First-principles data

crystal	symmetry	functional	result
Nb3Se5	P1	r2SCAN	mean atoms-in-molecules (AIM) basin volume for Nb 14.4 Å^3; mean atoms-in-molecules (AIM) basin volume for Se 25.0 Å^3
CaAu2In	Fm-3m	r2SCAN	mean atoms-in-molecules (AIM) basin volume for Ca 12.5 Å^3; mean atoms-in-molecules (AIM) basin volume for Au 26.3 Å^3; mean atoms-in-molecules (AIM) basin volume for In 20.1 Å^3
C6H14N8NiO2	P21/c	r²SCAN+rVV10	mean atoms-in-molecules (AIM) basin volume for Ni 11.7 Å^3; mean atoms-in-molecules (AIM) basin volume for C 7.8 Å^3; mean atoms-in-molecules (AIM) basin volume for O 14.8 Å^3; mean atoms-in-molecules (AIM) basin volume for N 12.1 Å^3; mean atoms-in-molecules (AIM) basin volume for H 5.7 Å^3
CsCuHfTeSe2	P21/m	r²SCAN+rVV10	mean atoms-in-molecules (AIM) basin volume for Cs 37.2 Å^3; mean atoms-in-molecules (AIM) basin volume for Cu 14.3 Å^3; mean atoms-in-molecules (AIM) basin volume for Hf 13.7 Å^3; mean atoms-in-molecules (AIM) basin volume for Te 40.5 Å^3; mean atoms-in-molecules (AIM) basin volume for Se 31.4 Å^3
TiIrGa	P-62m	r2SCAN	mean atoms-in-molecules (AIM) basin volume for Ti 9.7 Å^3; mean atoms-in-molecules (AIM) basin volume for Ir 21.9 Å^3; mean atoms-in-molecules (AIM) basin volume for Ga 13.4 Å^3
AgNbWO6	P-31c	r2SCAN	mean atoms-in-molecules (AIM) basin volume for Ag 18.1 Å^3; mean atoms-in-molecules (AIM) basin volume for Nb 9.1 Å^3; mean atoms-in-molecules (AIM) basin volume for W 8.7 Å^3; mean atoms-in-molecules (AIM) basin volume for O 13.8 Å^3
PdPtGe2	P2_1/m	r2SCAN	mean atoms-in-molecules (AIM) basin volume for Pd 16.8 Å^3; mean atoms-in-molecules (AIM) basin volume for Pt 19.4 Å^3; mean atoms-in-molecules (AIM) basin volume for Ge 14.5 Å^3
RhUS3	Pnma	r2SCAN	mean atoms-in-molecules (AIM) basin volume for Rh 14.7 Å^3; mean atoms-in-molecules (AIM) basin volume for U 18.3 Å^3; mean atoms-in-molecules (AIM) basin volume for S 20.1 Å^3
Fe3Al13	R3c	r2SCAN	mean atoms-in-molecules (AIM) basin volume for Fe 32.4 Å^3; mean atoms-in-molecules (AIM) basin volume for Al 10.1 Å^3
Ti3Bi2	R-3m	r2SCAN	mean atoms-in-molecules (AIM) basin volume for Ti 14.1 Å^3; mean atoms-in-molecules (AIM) basin volume for Bi 32.7 Å^3
BaMgAs2	Fmm2	r²SCAN+rVV10	mean atoms-in-molecules (AIM) basin volume for Ba 28.0 Å^3; mean atoms-in-molecules (AIM) basin volume for Mg 6.5 Å^3; mean atoms-in-molecules (AIM) basin volume for As 36.8 Å^3
KCaInCl4	I4mm	r²SCAN+rVV10	mean atoms-in-molecules (AIM) basin volume for K 22.9 Å^3; mean atoms-in-molecules (AIM) basin volume for Ca 12.4 Å^3; mean atoms-in-molecules (AIM) basin volume for In 35.3 Å^3; mean atoms-in-molecules (AIM) basin volume for Cl 35.3 Å^3
Mn3Ni12Si	P4/mmm	r2SCAN	mean atoms-in-molecules (AIM) basin volume for Mn 10.0 Å^3; mean atoms-in-molecules (AIM) basin volume for Ni 11.2 Å^3; mean atoms-in-molecules (AIM) basin volume for Si 10.9 Å^3
Y8Ru3Pt2	Cmmm	r2SCAN	mean atoms-in-molecules (AIM) basin volume for Y 17.7 Å^3; mean atoms-in-molecules (AIM) basin volume for Ru 32.3 Å^3; mean atoms-in-molecules (AIM) basin volume for Pt 39.7 Å^3
C16H12FeN8	C2/c	r²SCAN+rVV10	mean atoms-in-molecules (AIM) basin volume for Fe 7.8 Å^3; mean atoms-in-molecules (AIM) basin volume for C 9.6 Å^3; mean atoms-in-molecules (AIM) basin volume for N 16.2 Å^3; mean atoms-in-molecules (AIM) basin volume for H 6.5 Å^3
PdAu7In4	P-1	r2SCAN	mean atoms-in-molecules (AIM) basin volume for Pd 16.6 Å^3; mean atoms-in-molecules (AIM) basin volume for Au 21.9 Å^3; mean atoms-in-molecules (AIM) basin volume for In 17.5 Å^3
Hf4InAlN2	P-6m2	r2SCAN	mean atoms-in-molecules (AIM) basin volume for Hf 14.6 Å^3; mean atoms-in-molecules (AIM) basin volume for In 25.3 Å^3; mean atoms-in-molecules (AIM) basin volume for Al 22.2 Å^3; mean atoms-in-molecules (AIM) basin volume for N 11.9 Å^3
Rb2Sb4S7	P21/c	r²SCAN+rVV10	mean atoms-in-molecules (AIM) basin volume for Rb 27.6 Å^3; mean atoms-in-molecules (AIM) basin volume for Sb 24.3 Å^3; mean atoms-in-molecules (AIM) basin volume for S 30.5 Å^3
CsLiFe2Br8	C2/m	r²SCAN+U+rVV10	mean atoms-in-molecules (AIM) basin volume for Cs 40.0 Å^3; mean atoms-in-molecules (AIM) basin volume for Li 3.9 Å^3; mean atoms-in-molecules (AIM) basin volume for Fe 12.4 Å^3; mean atoms-in-molecules (AIM) basin volume for Br 39.3 Å^3
C17H19IN2O	P-1	r²SCAN+rVV10	mean atoms-in-molecules (AIM) basin volume for C 9.8 Å^3; mean atoms-in-molecules (AIM) basin volume for H 6.4 Å^3; mean atoms-in-molecules (AIM) basin volume for O 18.2 Å^3; mean atoms-in-molecules (AIM) basin volume for N 11.2 Å^3; mean atoms-in-molecules (AIM) basin volume for I 46.1 Å^3
Y2Pd3PtAl2	P3m1	r2SCAN	mean atoms-in-molecules (AIM) basin volume for Y 14.9 Å^3; mean atoms-in-molecules (AIM) basin volume for Pd 24.2 Å^3; mean atoms-in-molecules (AIM) basin volume for Pt 28.4 Å^3; mean atoms-in-molecules (AIM) basin volume for Al 9.4 Å^3
ErMnNi4	F-43m	r2SCAN	mean atoms-in-molecules (AIM) basin volume for Er 13.8 Å^3; mean atoms-in-molecules (AIM) basin volume for Mn 13.1 Å^3; mean atoms-in-molecules (AIM) basin volume for Ni 13.3 Å^3
Na8I3Br4	C2/m	r²SCAN+rVV10	mean atoms-in-molecules (AIM) basin volume for Na 10.7 Å^3; mean atoms-in-molecules (AIM) basin volume for I 54.6 Å^3; mean atoms-in-molecules (AIM) basin volume for Br 46.1 Å^3
SnTaS4	C2/m	r²SCAN+rVV10	mean atoms-in-molecules (AIM) basin volume for Sn 15.5 Å^3; mean atoms-in-molecules (AIM) basin volume for Ta 12.3 Å^3; mean atoms-in-molecules (AIM) basin volume for S 26.1 Å^3
Zr2IrAu	Amm2	r2SCAN	mean atoms-in-molecules (AIM) basin volume for Zr 13.6 Å^3; mean atoms-in-molecules (AIM) basin volume for Ir 25.5 Å^3; mean atoms-in-molecules (AIM) basin volume for Au 24.6 Å^3
potassium tetrafluorogallate (KGaF4)	Pnma	r2SCAN	mean atoms-in-molecules (AIM) basin volume for K 18.9 Å^3; mean atoms-in-molecules (AIM) basin volume for Ga 6.5 Å^3; mean atoms-in-molecules (AIM) basin volume for F 14.7 Å^3
SrIn2CrF8	P-1	r²SCAN+U	mean atoms-in-molecules (AIM) basin volume for Sr 16.3 Å^3; mean atoms-in-molecules (AIM) basin volume for In 17.8 Å^3; mean atoms-in-molecules (AIM) basin volume for Cr 12.5 Å^3; mean atoms-in-molecules (AIM) basin volume for F 14.5 Å^3
Na3CrNp2S6	C2/m	r2SCAN	mean atoms-in-molecules (AIM) basin volume for Na 9.4 Å^3; mean atoms-in-molecules (AIM) basin volume for Cr 10.9 Å^3; mean atoms-in-molecules (AIM) basin volume for Np 20.5 Å^3; mean atoms-in-molecules (AIM) basin volume for S 31.0 Å^3
BaSn(AsO4)2	C2/m	r2SCAN	mean atoms-in-molecules (AIM) basin volume for Ba 25.6 Å^3; mean atoms-in-molecules (AIM) basin volume for Sn 9.6 Å^3; mean atoms-in-molecules (AIM) basin volume for As 7.9 Å^3; mean atoms-in-molecules (AIM) basin volume for O 16.1 Å^3
La2Zn4SnGe3	P-4m2	r2SCAN	mean atoms-in-molecules (AIM) basin volume for La 23.5 Å^3; mean atoms-in-molecules (AIM) basin volume for Zn 16.3 Å^3; mean atoms-in-molecules (AIM) basin volume for Sn 25.0 Å^3; mean atoms-in-molecules (AIM) basin volume for Ge 23.6 Å^3
Sr8RhPt2	C2/m	r2SCAN	mean atoms-in-molecules (AIM) basin volume for Sr 31.5 Å^3; mean atoms-in-molecules (AIM) basin volume for Rh 64.0 Å^3; mean atoms-in-molecules (AIM) basin volume for Pt 56.6 Å^3
magnesium aluminum oxide (MgAl2O4)	Pnma	r2SCAN	mean atoms-in-molecules (AIM) basin volume for Mg 4.8 Å^3; mean atoms-in-molecules (AIM) basin volume for Al 3.3 Å^3; mean atoms-in-molecules (AIM) basin volume for O 13.9 Å^3